Calculated properties

[r²SCAN] NbW3Mo8 (space group Cmmm), (010) surface, 4.7 Å film: density of states within about 0.2 eV of the Fermi level = 1.551 states/eV per atom
[HSE06] IrCo2Al4 (space group R-3m), (0001) surface, 6.5 Å film: density of states within about 0.2 eV of the Fermi level = 0.489 states/eV per atom
[r²SCAN] ZnPd2Fe, (110) thin film, thickness: approx. 8 Å: density of states within about 0.2 eV of the Fermi level = 0.504 states/eV per atom, spin polarisation near the Fermi level = -61.57 %, largest spin moment on one atom = 3.342 μB
[LDA] InCu4 (space group Imma, #74): density of states within about 0.2 eV of the Fermi level = 0.298 states/eV per atom
[PBEsol] Co2DySi2 (1 0 0) (space group I4/mmm, #139), 7.7 Å slab: density of states within about 0.2 eV of the Fermi level = 1.865 states/eV per atom, spin polarisation near the Fermi level = -59.88 %, largest spin moment on one atom = 4.770 μB
[vdW-DF3-opt2] Si4C (space group R-3m): density of states within about 0.2 eV of the Fermi level = 0.135 states/eV per atom
[optB86b-vdW] AlCr5 (0 1 0) (space group Cmmm, #65), 12.1 Å slab (remark: doubtful): density of states within about 0.2 eV of the Fermi level = 0.745 states/eV per atom, spin polarisation near the Fermi level = -5.70 %, largest spin moment on one atom = 2.356 μB
[BEEF-vdW] Sn4NiPd (0 1 0) (space group P21/c, #14), 10.4 Å slab: density of states within about 0.2 eV of the Fermi level = 0.388 states/eV per atom
[HSE06] CaTl3 (space group Pm-3m), (111) surface, 11.0 Å film (remark: doubtful): density of states within about 0.2 eV of the Fermi level = 0.621 states/eV per atom
[r²SCAN] Ru4Ir4Ni (space group I4/mmm), (001) surface, 5.6 Å film: density of states within about 0.2 eV of the Fermi level = 1.242 states/eV per atom
[PBEsol] YInSn (space group P3m1): density of states within about 0.2 eV of the Fermi level = 0.142 states/eV per atom
[PBEsol] GaZnTi (11-20) (space group P63/mmc, #194), 4.2 Å slab: density of states within about 0.2 eV of the Fermi level = 1.190 states/eV per atom
[LDA] Pt7ZnSi2 (space group I4/mmm): density of states within about 0.2 eV of the Fermi level = 0.412 states/eV per atom
[HSE06] Al3CoRh2 (1 0 1) (space group P4/mmm, #123), 11.1 Å slab: density of states within about 0.2 eV of the Fermi level = 0.253 states/eV per atom, spin polarisation near the Fermi level = 5.92 %, largest spin moment on one atom = 1.374 μB
[HSE06] Mo3Ta4 (1 0 0) (space group C2/m, #12), 5.1 Å slab: density of states within about 0.2 eV of the Fermi level = 0.658 states/eV per atom
[r2SCAN+SOC] Nb2Ta5 (space group I4/mmm, #139): density of states within about 0.2 eV of the Fermi level = 1.338 states/eV per atom